Crystal, Symmetry, Case, Functional, Remark, Result, experimental value
Ag2Rh2Ca3SrN2, #69, -, HSE12s, -, compression modulus 75 GPa, -
AuMn4C2As, #187, -, HSE06, -, DOS spin polarization near EF 33.99 %; largest single-site spin moment (m_max) 3.761 μ_B, -
Al2AgNi, #44, -, LDA, -, V/N 14 Å³ per atom, -
Al3AgNiRh, #38, -, r2SCAN, -, average DOS within approximately ±0.2 eV of the Fermi level 0.343 states/eV per atom, -
Co2MnMg, #166, using the MgMnRh2 cell parameters, PBEsol, doubtful, average DOS within approximately ±0.4 eV of the Fermi level 1.276 states/eV per atom; Voigt–Reuss–Hill shear modulus 43.63 GPa; Hill Young's modulus EH 106.1 GPa; C11 129.7 GPa; C12 39.71 GPa; C13 17.99 GPa, -
wurtzite-stannite Cu2HgGeS4, Pmn21, +0.75% biaxial strain in the (010) plane, PBEsol, doubtful: the gap is so narrow that the bands may be crossed or inverted, calculated band gap 0.1 eV, "unstrained Cu2HgGeS4 (high-temperature orthorhombic, Pmn21): band gap = 1.6 eV"
Hg2Zn3S4Te, #44, -1.6% (001) biaxial strain, Stillinger-Weber (force field), -, E(ε) − E(0) 3.721 meV/atom; average of the two in-plane principal stresses (tension taken as positive) -1.564 GPa, -
AlOBr, #59, -, HSE06+D3(BJ), -, V/N 16 Å³ per atom, -
Ti5Mo4, P-3m1, -, HSE03, -, average DOS within approximately ±0.2 eV of the Fermi level 0.865 states/eV per atom, -
Cu3CoSc4, #123, -, PBEsol, -, E_form -0.3 eV/atom, -
Bi2ZnBa2, #72, -, SevenNet-l3i5 (machine-learned potential), -, E_form -0.8 eV/atom, -
TiTe3, #123, -1% (110) biaxial strain, PBEsol, -, average DOS within approximately ±0.2 eV of the Fermi level 0.935 states/eV per atom; Fermi-surface average of vF 4.427 10⁵ m/s; DOS spin polarization near EF 60.10 %; largest single-site spin moment (m_max) 1.490 μ_B; E(ε) − E(0) 2.772 meV/atom; average of the two in-plane principal stresses (tension taken as positive) -1.481 GPa, -